Calculated properties

Compound  Symmetry  System  Method  Remark  Result
H adatom on PF3-precovered, Si-terminated Mo3Si(110) (3.7 PF3 per nm²)  -  simulation cell of 1.35 nm² in the surface plane  rev-vdW-DF2  -  d_min(H–Mo), adsorbate H to surface Mo 1.72 Å
arsenic vacancy with 2 added fluorine atoms near the interface of Al2O3 on Ga-terminated GaAs(001)  -  distance into GaAs from interface 1: 1.7 Å (upper cation-terminated (001) face of GaAs, Al2O3 overlayer)  r²SCAN  one site in one model; the same calculation in HSE06 missed its lab check  Fermi level position above the GaAs VBM where the stable charge state changes between +1 and -1 0.56 eV
hydroxylated rutile SnO2(110), with 4.7 terminal OH and 4.7 bridging OH per nm²  -  ordered monolayer of the aminosilane C14H16F17NSi (O-H* + R-SiMe2(NMe2) → O-SiMe2R* + HNMe2, R = 1H,1H,2H,2H-perfluorodecyl)  r2SCAN+rVV10 on rev-vdW-DF2 geometries  not checked against measurements; sensitive to the slab's thickness; a small difference, which magnifies errors  ΔE_rxn per additional molecule for a coverage change from 2.33 to 3.11 nm⁻² (exothermic if negative) 0.1 eV
rhombohedral lanthanum aluminate  R-3c  Ni substitutional on Al (Ni(Al)), charge +1, atom: Al with 6 O at 1.87 to 1.98 Å, 3.8 Å from the defect  r2SCAN ΔSCF  such values missed their lab check, which had only other elements  Al 2p XPS chemical shift relative to the defect-free host 0.17 eV; initial-state contribution to the Al 2p core-level shift relative to the perfect crystal 0.23 eV; ΔEB(Al 2p) due to final-state effects (vs. the pristine host) -0.06 eV
reaction TiBr4* + SiH3* → TiBr3* + SiH3Br* on Si/Ti-terminated C54-TiSi2(131) (axes a < b < c)  -  -  rev-vdW-DF2  this method missed its lab check; a lower path, on which other bonds change too, may exist  activation energy Ea (reference: reactants adsorbed separately) 1.06 eV
SiH2Br2 on Si-terminated Mo5Si3(110)  -  -  r2SCAN+rVV10//rev-vdW-DF2  the same calculation in rev-vdW-DF2 missed its lab check  binding energy to the surface (negative if bound) -1.59 eV; formation energy relative to HBr(g), SiH4(g) and H2(g) -3.19 eV
a-InGaZnO4 model prepared by cooling at 3 K/ps  -  O atom (bonded to 2 Ga and 1 Zn; 3.79 Å from the defect) at an O vacancy with one H 2.9 Å away (charge -1; as H on metal; the missing O was bonded to 3 In; the metals nearest to the vacant site are In at 1.9 Å, In at 1.9 Å, In at 2.0 Å, Zn at 2.9 Å and Ga at 3.5 Å)  LAK on r2SCAN geometries  such values missed their lab check; a learned potential made the glass; metals trap two of the electrons, and in HSE06 such forms are almost never as stable as charge +1; includes a lasting rearrangement of the glass  ¹⁷O quadrupole coupling constant (C_Q) 2.95 MHz
polar orthorhombic (Pca21) Hf0.25Zr0.75O2 with Y on 6.25% of the cation sites and compensating vacancies on 1.56% of the O sites  -  σ = 0, single SQS configuration, Zr23Hf7Y2O63  GGA-PBEsol  -  mean static dielectric constant at fixed strain 25.4; static dielectric tensor component ε11 at fixed strain, with 1 along the long axis a 21.9; low-frequency dielectric constant along [010], clamped cell 27.1; static dielectric constant parallel to the polarization axis c at constant strain 27.2
SiMe3(NMe2) adsorbed on GaAs(100)-(2×2), ending in As-S pairs  -  molecular adsorbate, areal density 0.78 nm⁻²  r2SCAN+rVV10  -  surface preparation energy (distortion to the adsorption geometry) 0.04 eV; adsorbate deformation energy 0.07 eV; interaction energy of the deformed adsorbate and surface -0.78 eV; nonlocal dispersion contribution to the adsorption energy -0.46 eV
amorphous In-Ga-Zn oxide (In:Ga:Zn = 1:4:1)  -  O atom (bonded to 3 Ga and 1 Zn; to 3 Ga without the defect; 3.20 Å from the defect) at an O vacancy holding two H (charge +2; as one H on metal and a hydroxyl; the missing O was bonded to 1 In, 1 Ga and 1 Zn; nearest metals Ga at 2.1 Å, Zn at 2.2 Å, In at 2.7 Å, Ga at 2.8 Å and Zn at 3.1 Å)  HSE06 on r2SCAN geometries  such values missed their lab check; a learned potential made the glass  ¹⁷O quadrupole coupling constant (C_Q) -2.80 MHz
rhombohedral bismuth telluride  -  Ag substitutional on Bi (Ag(Bi))  r2SCAN+rVV10  the spin is unsure  number of unpaired electrons in the -1 charge state 1; number of unpaired electrons in the -2 charge state 0.0; Ag local moment for q = -1 (PAW sphere) 0.11 Bohr magnetons
bare β-Si3N4(0001)  -  surface Si atom (bonded to 3 N, and to F of the adsorbate; 0.4 Å below the adsorbate-free surface's top heavy atom) beside intact adsorbed CF4, coverage 0.67 per nm²  PBEsol ΔSCF on r2SCAN+rVV10 geometries  its lab check passed, but had no case like this; the surface is metastable, as it has a lower form; at best metastable, as a reacted form is lower  Si 2p3/2 core-level binding energy (CLBE, from the surface's pre-adsorption vacuum level, aligned to one measured peak) 107.48 eV; Si 2p3/2 core-level shift with respect to the substrate line 0.75 eV
layered hexagonal phase of BeO with a zinc cation fraction of 50%, constrained to stay flat  -  σ = 0, single SQS configuration, Be24Zn24O48  HSE06 on r2SCAN+rVV10 geometries  this method missed its lab check  calculated band gap (counting any defect levels) 4.15 eV
bare Cu(100)  -  Cl atom (in ClH2Si; bonded to Si, and to Cu of the surface) of reacted SiH2Cl2 (split into ClH2Si (on Cu) and Cl (on Cu)), coverage 0.99 per nm²  RPBE ΔSCF on r2SCAN+rVV10 geometries  its lab check passed, but had no case like this; other products may be lower  Cl 2p3/2 BE (vs. EF, one-point calibration to experiment) 199.23 eV
amorphous In-Ga-Zn oxide (In:Ga:Zn = 3:2:1)  -  H atom (neighbours Ga at 1.75 Å (which has 4 O), In at 2.16 Å (5 O), In at 2.36 Å (5 O); nearest O at 2.44 and 2.57 Å) at an O vacancy holding one H (charge +1; as H on metal; the missing O was bonded to 2 In and 1 Ga; nearest metals Ga at 1.8 Å, In at 2.2 Å, In at 2.3 Å, In at 3.6 Å and Ga at 3.7 Å)  r²SCAN  such values missed their lab check, which had only other elements; a learned potential made the glass  C_Q(²H) -0.035 MHz; electric field gradient asymmetry parameter 0.83
an O vacancy with added H near the interface of SiO2 on relaxed Si0.5Ge0.5(001)  -  0.0 Å into the amorphous SiO2 from interface 1  r²SCAN  one site in one model; a metastable level in HSE06; the same calculation in HSE06 missed its lab check  Fermi level position above the Si0.5Ge0.5 VBM where the stable charge state changes between +1 and 0 0.36 eV
α-cristobalite SiO2(101) with 4.9 single silanols per nm²  -  O atom (in C8H24N4O3Ta; bonded to 2 O) of the adsorbed product of the step O-Ta(NMe2)4* + O3 → O-Ta(NMe2)3(NMeCH2-OOOH)* (earlier: Ta(NMe2)5 binds at O-H and loses NMe2 as HNMe2), coverage 0.61 per nm²  HSE06 ΔSCF on r2SCAN+rVV10 geometries  its lab check passed, but had no case like this; the product may have lower forms; less sure, as electrons probably drifted into a level that the hole pulls down  O 1s core-level binding energy (CLBE, from the surface's pre-adsorption vacuum level, aligned to one measured peak) 540.20 eV; O 1s core-level shift with respect to the substrate line 2.25 eV
ScF3(100) at its fivefold site  -  ligand transfer F* + TiCl4 → Cl* + TiFCl3, which hands Cl to a top Sc atom (originally bonded to 5 F), 1.62 nm² cell  r2SCAN+rVV10  not checked against measurements  energy of the most stable bound state found, relative to the separated reactants -1.98 eV; reaction energy from the most strongly bound state found to the separated products 1.80 eV
GaN (P63mc) with B on 2.78% of the Ga sites (1.2×10²¹ cm⁻³)  -  periodic array of neutral dopants, at the undoped r2SCAN lattice, no spin-orbit coupling  HSE06 on r2SCAN geometries  not checked against measurements  conduction-band velocity normalised to the undoped value, after correction for supercell folding, at the energy to which one electron per dopant would fill the band 0.97; fraction of spectral weight remaining in the unfolded conduction band at the one-electron-per-dopant filling level 94 %; B contribution to the conduction band at the energy reached by filling it with one electron per dopant 1.0 %; contribution of the replaced host atom to the conduction band before doping, at the Fermi level for one electron per dopant 1.0 %
monoclinic hafnium oxide  -  pair made of a N substitutional on O and a N substitutional on O (N(O)–N(O)), lowest-energy configuration for each charge state  r²SCAN  the supercell may bias an open shell's anisotropy; not checked against measurements  change in formation energy per unit tensile biaxial strain in the (001) plane for charge state +3 with the Fermi level at the valence band maximum -20 meV/%; strain sensitivity of the charged-state formation energy at the VBM, q = +3, uniaxial tensile stress along [100], signed per unit tensile strain 31 meV/%
AlN(0001) with H2O adsorbed on a quarter of the first-layer Al atoms and OH on all the others  -  C atom (bonded to 3 H and N; one of 8 alike) of intact adsorbed Hf(NMe2)4, 1.00 nm⁻² coverage  PBEsol ΔSCF on r2SCAN+rVV10 geometries  not checked against measurements; the slab has an unscreened polarization field; the surface is metastable, as it has a lower form; at best metastable, as a reacted form is lower  core-level C 1s binding-energy shift relative to C bonded to 3 H and N in gaseous Hf(NMe2)4, a mean over 8 such atoms -0.66 eV
SiH4 adsorbed at Rh(111) with 2.5 nm⁻² of pre-adsorbed Me-amd  -  1.57 nm² cell, Me-amd: N,N'-dimethylacetamidinate  rev-vdW-DF2  it may split as it lands  q_Bader(ads) 0.00 e; ΔWF on adsorption 0.02 eV; highest unscaled harmonic adsorbate frequency ω_max 2181 cm^-1
magnesium oxide  -  pair made of a missing O atom and a B substitutional on Mg (v(O)–B(Mg)), charge 0, spin 1/2, about Cs symmetry, nucleus: O with 1 B at 1.50 Å and 5 Mg at 2.09 to 2.40 Å, 1.5 Å from the atom with the most spin, mean of 2 alike  HSE  -  ¹⁷O A_iso -19.1 MHz; axial component of the ¹⁷O hyperfine tensor, (A∥ − A_iso)/2 -6.32 MHz; ¹⁷O CQ -4.06 MHz; asymmetry parameter η 0.29; N↑ − N↓ in the atom's Voronoi cell 0.026 electrons; s-projected spin magnetization within the atom's PAW sphere 0.002 electrons
the gas-phase dissociative ionization e⁻ + GaMe2(SiMe3) → GaMe2 + SiMe3⁺ + 2 e⁻  -  -  CCSD(T)//ωB97X-D3(BJ)  not checked against measurements  0 K thermochemical limit for the reaction 9.26 eV